{"formula": "amorphous InGaZnO4 of low density (5.53 g/cm³)", "case": "O atom (bonded to 2 In and 1 Ga; 2.79 Å from the defect) at an O vacancy holding one H (charge +1; as H on metal; the missing O was bonded to 3 In and 1 Ga; nearest metals Ga at 1.9 Å, In at 2.2 Å, In at 2.4 Å, In at 2.6 Å and Zn at 3.3 Å)", "xc": "r²SCAN", "remark": "such values missed their lab check; a learned potential made the glass; includes a lasting rearrangement of the glass; the sign means little, as η is near 1", "¹⁷O QCC (C_Q) [MHz]": 4.32, "electric-field-gradient (EFG) asymmetry η": 0.99}
{"formula": "an antiparallel bilayer of SnSe2 in AbC AcB stacking", "case": "at +2% biaxial strain, sites lettered from the bottom, anions in capitals", "xc": "rev-vdW-DF2", "remark": "not checked against measurements", "absolute VBM position (referenced to the vacuum above) [eV]": -6.181, "E_C − E_vac,top [eV]": -5.614}
{"formula": "reaction Ru(C6H6)(tmm)(g) + 10 HCOOH(g) → Ru(s) + 20 CO(g) + 16 H2(g)", "case": "tmm: trimethylenemethane", "xc": "ωB97M-V with measured sublimation enthalpies", "remark": "this method missed its lab check", "enthalpy change of the reaction at 298 K [eV]": 13.79}
{"formula": "MgO", "sg": "Fm3̄m", "case": "Mg-site Pt", "xc": "HSE", "r_min(Pt–O), charge state q = +2 [angstrom]": 2.03, "platinum displacement from the lattice site in the +2 charge state [angstrom]": 0.00, "r_min(Pt–O), charge state q = +1 [angstrom]": 2.06, "platinum displacement from the lattice site in the +1 charge state [angstrom]": 0.00, "r_min(Pt–O), charge state q = 0 [angstrom]": 2.22, "platinum displacement from the lattice site in the 0 charge state [angstrom]": 0.00}
{"formula": "diamond cubic Si", "sg": "Fd-3m", "case": "Sc on Si's site, net spin 0 μB at charge +1 and 1 μB at charge 0, in a metastable form at charge 0", "xc": "HISS", "remark": "it has rearranged away from the named sites; such values missed their lab check", "vertical optical emission energy, conduction band to defect, charge +1 before capture [eV]": 0.84, "vertical photoionisation energy for electron release from charge state 0 [eV]": 1.02, "vertical optical emission energy, defect to valence band, charge 0 before capture [eV]": 0.40, "vertical optical transition energy for hole ionization at q = +1 [eV]": 0.58}
{"formula": "a 4-layer stack of MoS2 in AbA BcB AbA BaB stacking", "case": "sites lettered from the bottom, anions in capitals", "xc": "r2SCAN+rVV10", "remark": "not checked against measurements", "CBM weight on layer 1 from the bottom [%]": 0.00, "CBM weight on layer 2 from the bottom [%]": 0.00, "CBM weight on layer 3 from the bottom [%]": 100, "CBM weight on layer 4 from the bottom [%]": 0.00}
{"formula": "clean Si₀.₅Ge₀.₅(001)-(2×1) surface, pseudomorphically strained to Si (−2.0% strain)", "case": "reaction SiH4(g) → SiH3* + H* (dissociative adsorption; SiH3 goes to the Si atom and H to the Ge atom) at the two atoms of one dimer (bare Si and bare Ge), in-plane supercell area 2.36 nm²", "xc": "r2SCAN+rVV10", "remark": "this method missed its lab check on barriers; one random arrangement of the alloy", "activation energy from the adsorbed state [eV]": 0.49, "TS energy vs. separated reactants [eV]": 0.14, "reverse barrier [eV]": 2.03, "overall reaction barrier, maximum energy rise from any state to a subsequent state [eV]": 0.49}
{"formula": "Cu", "sg": "Fm3̄m", "case": "O interstitial at the (111) CTB", "xc": "r²SCAN", "remark": "not checked against measurements", "E_seg at the most favorable fault site, negative for attraction to the fault [eV]": -0.148}
{"formula": "slab model of the orthorhombic Pbcn ZrO₂ (100) surface (free-standing, 6 cation layers)", "case": "hkl for a 5.0 × 5.6 × 5.2 Å cell, adsorbate-free, in-plane cell optimized, areas quoted as cleaved", "xc": "PBEsol on r2SCAN+rVV10 geometries", "remark": "not checked against measurements", "parent bulk phase energy with the monoclinic (P21/c) bulk set to zero [meV per cation]": 159.5}
{"formula": "InN", "sg": "P6₃mc", "case": "Bi substituting for N at the I1 intrinsic stacking fault on (0001), charge state 0", "xc": "r²SCAN", "Bader charge of Bi at the site nearest the fault plane [e]": -0.72, "d_NN(Bi), site closest to fault plane [angstrom]": 2.668, "Bader charge of Bi far from the fault [e]": -0.74, "distance between Bi and its closest neighboring atom, far from the fault [angstrom]": 2.666, "ΔV_rel at a site remote from the fault plane [Å3]": 28.1}
{"formula": "Y in place of Hf paired with a vacancy of O at the 180° domain wall on (100) in polar orthorhombic (Pca21) HfO2", "case": "with the tetragonal pattern reversed and the polar layers in register, charge +1, defect at (0, 0, 0) and (0.25, -0.25, 0.25) of the non-polar parent's cell, 3-fold O site, one defect per 51 Å² of wall, wall moving with oxygen crossing the cation plane", "xc": "r2SCAN on r2SCAN+rVV10 geometries", "remark": "not checked against measurements", "DW migration barrier, defect-free, same wall area [eV]": 0.090}
{"formula": "gaseous GeOF2", "case": "name: difluorooxogermanium", "xc": "binary-encounter-Bethe (BEB) theory on Hartree-Fock orbitals with an ωB97M-V threshold", "remark": "not checked against measurements", "rate coefficient for ionization by electron impact (Maxwell–Boltzmann distribution, k_BT_e = 2 eV) [m³/s]": 3.7e-17, "rate coefficient for ionization by electron impact (Maxwell–Boltzmann distribution, k_BT_e = 3 eV) [m³/s]": 4.3e-16, "rate coefficient for ionization by electron impact (Maxwell–Boltzmann distribution, k_BT_e = 5 eV) [m³/s]": 3.9e-15, "rate coefficient for ionization by electron impact (Maxwell–Boltzmann distribution, k_BT_e = 10 eV) [m³/s]": 2.7e-14}
{"formula": "gas-phase reaction VMe4 → VMe3 + Me", "xc": "a collision-limit estimate on PBE0-D3(BJ)", "remark": "not checked against measurements", "log10 k_∞ (s⁻¹), upper bound, 200 °C": -5.1, "log10 k_∞ (s⁻¹), upper bound, 300 °C": -1.0, "log10 k_∞ (s⁻¹), upper bound, 400 °C": 1.8}
{"formula": "hydroxylated monoclinic HfO2(-111), with 2.3 terminal OH and 2.3 bridging OH per nm²", "case": "band of the O-H stretch of hydrogen-bonded OH bonded to two Hf (the higher in wavenumber of 2 such; one mode per cell) at the reacting site after the step O-H* + Hf(OMe)4 → O-Hf(OMe)3* + MeOH, 1.3 nm² cell", "xc": "r2SCAN+rVV10", "remark": "the product may have lower forms", "average length of the stretching bonds [angstrom]": 0.979, "k_∥ (Cartesian, interatomic, along the bond) [eV/Å²]": 41.7, "H-bond length d(H···O) [angstrom]": 1.97}
{"formula": "clean TiN(100) surface with an adsorbed Mn_5 cluster", "case": "most stable of the structures adsorbed flat", "xc": "r2SCAN+rVV10", "closest Mn···Mn contact within the cluster [angstrom]": 2.68, "shortest adsorbate–N(surface) distance [angstrom]": 2.00, "Bader charge transfer from the cluster to the support (positive when the cluster loses electrons) [e]": 0.78, "m_s of the cluster (Hirshfeld, net) [μB]": 5.2, "cluster–support adhesion energy, E_adh (gas-phase cluster fixed in the adsorbed geometry as reference, positive for binding) [eV]": 8.48}
{"formula": "a-InGaZnO (In:Ga:Zn = 1:1:4)", "case": "O atom (neighbours Ga at 1.82 Å (which has 4 O), Zn at 1.92 Å (4 O), In at 2.15 Å (4 O); 2.68 Å from the defect) at an O vacancy (charge +2; the missing O was bonded to 2 Ga and 1 Zn; nearest metals Zn at 2.6 Å, Ga at 3.0 Å, Zn at 3.1 Å, Ga at 3.1 Å and In at 3.1 Å), convolved with a 1 eV broadening function, energies calibrated on the observed peak of ZnO", "xc": "r2SCAN with half a core hole", "remark": "such values missed their lab check; a learned potential made the glass; includes a lasting rearrangement of the glass", "O K-edge absorption onset at a cross section of 0.25 Mb [eV]": 531.96, "centroid energy of the O K-edge absorption spectrum between 528 and 548 eV [eV]": 538.92, "energy of the 1st of 3 peaks in the oxygen K-edge X-ray absorption spectrum [eV]": 535.7, "energy position of oxygen K-edge XANES peak 2 of 3 [eV]": 537.7, "E_peak (O K-edge absorption, peak 3 of 3) [eV]": 546.2}
{"formula": "the aqueous cleavage of the Sc-O bond of Sc(OH)F(H2O)-OSc(OH)2(H2O) (a cluster model of Sc2O3) by HF with H3O⁺", "case": "3 further explicit waters, etchant at 1 mol/L, its parts already together, a path on which the metal first binds the new group", "xc": "ωB97M-V/SMD//B3LYP-D4", "remark": "this method missed its lab check; the metal has fewer neighbors than in many solids, so may react far more easily than its film; the metal may hold too few waters; ωB97M-V's barriers on metals are below measured ones; forms with a further bridge, which can be much lower, were left out", "contribution of the gas-phase electronic energy to Δ‡G at T = 25 °C [kJ/mol]": 93.5, "ΔΔG‡_solv (continuum model, 25 °C) [kJ/mol]": -34.2, "ΔZPE term of the free-energy barrier ΔG‡ at 25 °C [kJ/mol]": -4.8, "thermal enthalpy term in the activation free energy at 25 °C [kJ/mol]": -1.0, "−TΔ‡S (25 °C) [kJ/mol]": -0.8}
{"formula": "Pt2Al3", "sg": "P-3m1", "case": "antisite disorder, long-range order parameter 0.75, where 1 is ordered and 0 random", "xc": "r2SCAN on PBEsol geometries", "density of states at the Fermi level [states/(eV atom)]": 0.22, "excess energy per atom over the defect-free crystal [eV per atom]": 0.212}
{"formula": "bare Co(0001) substrate", "case": "ordered monolayer of the thiol C11H24S (R-SH → RS* + ½ H2, R = undecyl), coverage 5.44 molecules nm⁻², 2 per surface cell", "xc": "rev-vdW-DF2", "remark": "this kind of calculation missed its lab check; such changes were mostly too negative", "coating-induced work function change [eV]": -1.73}
{"formula": "zinc-blende GaAs", "sg": "F4̄3m", "case": "Ga-site Pt, net spin moment: 2 μB for charge +1, 3 μB for charge 0", "xc": "r²SCAN", "remark": "the spin is unsure; such values missed their lab check", "E_rel (q = +1, from the q = 0 geometry) [eV]": 0.07, "dimensionless Huang–Rhys coupling constant S for the defect relaxing in charge state +1 from its charge 0 geometry": 4.5, "ħΩ (charge +1, +1/0 configuration coordinate) [meV]": 12, "E_rel (q = 0, from the q = +1 geometry) [eV]": 0.08, "dimensionless Huang–Rhys coupling constant S for the defect relaxing in charge state 0 from its charge +1 geometry": 4.8, "ħΩ (charge 0, +1/0 configuration coordinate) [meV]": 14}
{"formula": "perovskite-type GdScO₃", "case": "coherent (001) layer, biaxial misfit strain u_m = 0%, Pnma phase", "xc": "r2SCAN+rVV10", "remark": "not checked against measurements; functionals give different space groups; 4f levels left out", "oxygen character of the valence-band-edge states": 0.95, "Sc-projected weight of the conduction band edge": 0.81, "Gd-projected weight of the conduction band edge": 0.10, "O-projected weight of the conduction band edge": 0.09}
{"formula": "a-InGaZnO (In:Ga:Zn = 1:2:1)", "case": "O atom (bonded to 1 In, 1 Ga and 1 Zn; 3.39 Å from the defect) at an O vacancy (charge 0; the missing O was bonded to 2 Ga and 1 Zn; nearest metals Ga at 1.5 Å, Ga at 1.6 Å, Zn at 2.1 Å, Zn at 3.4 Å and Ga at 3.5 Å)", "xc": "HSE06 on r2SCAN geometries", "remark": "such values missed their lab check; a learned potential made the glass", "¹⁷O QCC (C_Q) [MHz]": 5.14}
{"formula": "gas-phase dissociation Et2S → CH3CH2SCH2 + CH3", "case": "parent molecule: diethyl sulfide", "xc": "r2SCAN-D4//ωB97X-D3(BJ)", "remark": "not checked against measurements", "bond strength (BDE, 0 K) [eV]": 3.07}
{"formula": "pre-reaction complex of the gas-phase silylation RhCl(PF₃)₂ + SiH₄ → Rh(SiH₃)(PF₃)₂ + HCl", "case": "spin singlet", "xc": "ωB97X-D3(BJ)", "S_rel (298 K, 1 bar, separated reactants as zero) [J/(mol K)]": -138.5, "Rh–H bond length (additional bond between the reactants) [angstrom]": 1.63, "Rh-H MBO (additional reactant–reactant bond)": 0.57, "sum of Hirshfeld atomic charges Σq over the fragment from reactant 1 [e]": 0.03}